Computed values

| compound | system | functional | remark | result |
|---|---|---|---|---|
| melt-quenched amorphous InGaZnO4 (quench rate 3 K/ps) | In atom (bonded to 6 O; 3.60 Å from the defect) at an O vacancy (charge 0; the missing O was bonded to 1 In, 1 Ga and 2 Zn; nearest metals Ga at 1.6 Å, Zn at 1.9 Å, Zn at 2.5 Å, In at 2.5 Å and Ga at 3.5 Å) | DFT (r2SCAN) | not checked against measurements; a learned potential made the glass; with the core hole its sign may differ | initial-state In 1s binding-energy shift (relative to its element's mean in the defect-free film) -0.35 eV; initial-state In 1s binding-energy shift (relative to the same atom without the defect) 0.04 eV |
| amorphous mixed oxide of indium, gallium and zinc in the atomic proportions 5:1:3 | In atom (neighbours O at 2.05, 2.10, 2.10, 2.15 and 2.17 Å; nearest metal Ga at 3.00 Å), defect-free, quenched sample 3 | DFT (r2SCAN) | not checked against measurements; a learned potential made the glass | initial-state In 1s binding-energy shift (relative to its element's mean in the defect-free film) -0.19 eV |
| amorphous In-Ga-Zn oxide (In:Ga:Zn = 1:1:2) | In atom (bonded to 5 O; 3.41 Å from the defect) at interstitial H (charge +1; as a hydroxyl; nearest metals Zn at 2.5 Å, Zn at 2.6 Å, Zn at 2.6 Å, Zn at 2.9 Å and Zn at 3.0 Å) | DFT (r2SCAN) | not checked against measurements; a learned potential made the glass; includes a lasting rearrangement of the glass; without the cell's charged background, about 0.2 eV higher per unit of positive charge; with the core hole its sign may differ | initial-state In 1s binding-energy shift (relative to its element's mean in the defect-free film) 0.29 eV; initial-state In 1s binding-energy shift (relative to the same atom without the defect) 0.15 eV |
| non-crystalline In-Zn oxide of metal composition In:Zn = 1:3 | In atom (bonded to 6 O; 3.30 Å from the defect) at an O vacancy holding two H (charge 0; as two H on metals; the missing O was bonded to 2 In and 2 Zn; nearest metals Zn at 1.9 Å, Zn at 2.3 Å, In at 2.4 Å, In at 2.6 Å and Zn at 2.7 Å) | DFT (r2SCAN) | not checked against measurements; a learned potential made the glass; includes a lasting rearrangement of the glass; with the core hole its sign may differ | initial-state In 1s binding-energy shift (relative to its element's mean in the defect-free film) -0.23 eV; initial-state In 1s binding-energy shift (relative to the same atom without the defect) 0.01 eV |
| amorphous mixed oxide of indium, gallium and zinc in the atomic proportions 2:1:2 | In atom (bonded to 5 O; 3.79 Å from the defect) at interstitial H (charge +1; as a hydroxyl; nearest metals In at 2.5 Å, Ga at 2.7 Å, In at 2.7 Å, In at 2.9 Å and Ga at 2.9 Å) | DFT (r2SCAN) | not checked against measurements; a learned potential made the glass; without the cell's charged background, about 0.2 eV higher per unit of positive charge; with the core hole its sign may differ | initial-state In 1s binding-energy shift (relative to its element's mean in the defect-free film) -0.10 eV; initial-state In 1s binding-energy shift (relative to the same atom without the defect) 0.01 eV |
| amorphous mixed oxide of indium, gallium and zinc in the atomic proportions 1:1:4 | In atom (bonded to 6 O; 3.75 Å from the defect) at an O vacancy (charge +2; the missing O was bonded to 1 In and 3 Zn; nearest metals Zn at 1.9 Å, Zn at 2.1 Å, In at 2.2 Å, Zn at 2.5 Å and Zn at 3.6 Å) | DFT (r2SCAN) | not checked against measurements; a learned potential made the glass; without the cell's charged background, about 0.2 eV higher per unit of positive charge; with the core hole its sign may differ | initial-state In 1s binding-energy shift (relative to its element's mean in the defect-free film) -0.05 eV; initial-state In 1s binding-energy shift (relative to the same atom without the defect) 0.25 eV |
| amorphous In2O3 | In atom (bonded to 6 O; 2.79 Å from the defect) at interstitial H (charge +1; as a hydroxyl; nearest metals In at 2.6 Å, In at 2.7 Å, In at 2.8 Å, In at 2.9 Å and In at 3.1 Å) | DFT (r2SCAN) | not checked against measurements; a learned potential made the glass; without the cell's charged background, about 0.2 eV higher per unit of positive charge; with the core hole its sign may differ | initial-state In 1s binding-energy shift (relative to its element's mean in the defect-free film) -0.06 eV; initial-state In 1s binding-energy shift (relative to the same atom without the defect) 0.23 eV |
| amorphous mixed oxide of indium, gallium and zinc in the atomic proportions 4:2:3 | In atom (bonded to 5 O; 2.93 Å from the defect) at interstitial H (charge -1; as H on metal; nearest metals In at 1.8 Å, Zn at 1.8 Å, Ga at 2.8 Å, In at 2.9 Å and Zn at 3.0 Å) | DFT (r2SCAN) | not checked against measurements; a learned potential made the glass; usually not the lowest form at this charge; without the cell's charged background, about 0.2 eV higher per unit of positive charge; with the core hole its sign may differ | initial-state In 1s binding-energy shift (relative to its element's mean in the defect-free film) 0.36 eV; initial-state In 1s binding-energy shift (relative to the same atom without the defect) -0.04 eV |
| amorphous mixed oxide of indium, gallium and zinc in the atomic proportions 2:1:1 | In atom (bonded to 5 O and 1 H; to 6 O without the defect; 1.91 Å from the defect) at interstitial H (charge -1; as H on metal; nearest metals Zn at 1.7 Å, In at 1.9 Å, In at 2.6 Å, Zn at 2.7 Å and In at 3.0 Å) | DFT (r2SCAN) | not checked against measurements; a learned potential made the glass; usually not the lowest form at this charge; without the cell's charged background, about 0.2 eV higher per unit of positive charge; with the core hole its sign may differ | initial-state In 1s binding-energy shift (relative to its element's mean in the defect-free film) 0.16 eV; initial-state In 1s binding-energy shift (relative to the same atom without the defect) -0.06 eV |
| amorphous mixed oxide of indium, gallium and zinc in the atomic proportions 4:1:1 | In atom (bonded to 4 O; 3.79 Å from the defect) at an O vacancy (charge 0; the missing O was bonded to 2 In, 1 Ga and 1 Zn; nearest metals Ga at 1.3 Å, In at 2.0 Å, In at 2.4 Å, Zn at 2.5 Å and In at 3.5 Å) | DFT (r2SCAN) | not checked against measurements; a learned potential made the glass; with the core hole its sign may differ | initial-state In 1s binding-energy shift (relative to its element's mean in the defect-free film) 0.18 eV; initial-state In 1s binding-energy shift (relative to the same atom without the defect) -0.06 eV |
| non-crystalline In-Ga oxide of metal composition In:Ga = 3:1 | In atom (bonded to 5 O; 3.41 Å from the defect) at an O vacancy (charge +2; the missing O was bonded to 1 In and 2 Ga; nearest metals Ga at 2.1 Å, In at 2.3 Å, Ga at 2.8 Å, In at 3.4 Å and Ga at 3.4 Å) | DFT (r2SCAN) | not checked against measurements; a learned potential made the glass; includes a lasting rearrangement of the glass; without the cell's charged background, about 0.2 eV higher per unit of positive charge; with the core hole its sign may differ | initial-state In 1s binding-energy shift (relative to its element's mean in the defect-free film) -0.05 eV; initial-state In 1s binding-energy shift (relative to the same atom without the defect) -0.03 eV |
| amorphous mixed oxide of indium, gallium and zinc in the atomic proportions 3:2:1 | In atom (bonded to 5 O; to 6 O without the defect; 3.15 Å from the defect) at interstitial H (charge +1; as a hydroxyl; nearest metals Ga at 2.4 Å, Zn at 2.5 Å, Ga at 3.1 Å, In at 3.2 Å and Zn at 3.7 Å) | DFT (r2SCAN) | not checked against measurements; a learned potential made the glass; without the cell's charged background, about 0.2 eV higher per unit of positive charge; with the core hole its sign may differ | initial-state In 1s binding-energy shift (relative to its element's mean in the defect-free film) -0.56 eV; initial-state In 1s binding-energy shift (relative to the same atom without the defect) 0.24 eV |
| amorphous In-Zn oxide (In:Zn = 2:1) | In atom (bonded to 6 O; 4.00 Å from the defect) at an O vacancy holding one H (charge -1; as H on metal; the missing O was bonded to 3 In and 1 Zn; nearest metals In at 1.8 Å, In at 2.0 Å, Zn at 2.1 Å, In at 3.2 Å and In at 3.4 Å) | DFT (r2SCAN) | not checked against measurements; a learned potential made the glass; it may ionize in a larger cell; metals trap two of the electrons, and in HSE06 such forms are almost never as stable as charge +1; includes a lasting rearrangement of the glass; without the cell's charged background, about 0.2 eV higher per unit of positive charge; with the core hole its sign may differ | initial-state In 1s binding-energy shift (relative to its element's mean in the defect-free film) -0.01 eV; initial-state In 1s binding-energy shift (relative to the same atom without the defect) 0.03 eV |
| non-crystalline In-Ga oxide of metal composition In:Ga = 1:1 | In atom (bonded to 5 O; 3.92 Å from the defect) at an O vacancy holding one H (charge +1; as H on metal; the missing O was bonded to 1 In and 3 Ga; nearest metals Ga at 1.8 Å, In at 2.0 Å, Ga at 2.5 Å, Ga at 2.7 Å and Ga at 3.0 Å) | DFT (r2SCAN) | not checked against measurements; a learned potential made the glass; without the cell's charged background, about 0.2 eV higher per unit of positive charge; with the core hole its sign may differ | initial-state In 1s binding-energy shift (relative to its element's mean in the defect-free film) -0.17 eV; initial-state In 1s binding-energy shift (relative to the same atom without the defect) 0.03 eV |
| amorphous mixed oxide of indium, gallium and zinc in the atomic proportions 2:2:1 | In atom (bonded to 6 O; 2.61 Å from the defect) at interstitial H (charge +1; as a hydroxyl; nearest metals Ga at 2.3 Å, Ga at 2.5 Å, Ga at 2.5 Å, In at 2.6 Å and Zn at 3.0 Å) | DFT (r2SCAN) | not checked against measurements; a learned potential made the glass; without the cell's charged background, about 0.2 eV higher per unit of positive charge; with the core hole its sign may differ | initial-state In 1s binding-energy shift (relative to its element's mean in the defect-free film) 0.12 eV; initial-state In 1s binding-energy shift (relative to the same atom without the defect) 0.14 eV |
| non-crystalline In-Ga oxide of metal composition In:Ga = 2:1 | In atom (bonded to 6 O; 3.96 Å from the defect) at an O vacancy (charge +2; the missing O was bonded to 1 In and 2 Ga; nearest metals Ga at 2.1 Å, In at 2.4 Å, Ga at 2.6 Å, In at 3.3 Å and In at 3.3 Å) | DFT (r2SCAN) | not checked against measurements; a learned potential made the glass; without the cell's charged background, about 0.2 eV higher per unit of positive charge; with the core hole its sign may differ | initial-state In 1s binding-energy shift (relative to its element's mean in the defect-free film) -0.41 eV; initial-state In 1s binding-energy shift (relative to the same atom without the defect) 0.03 eV |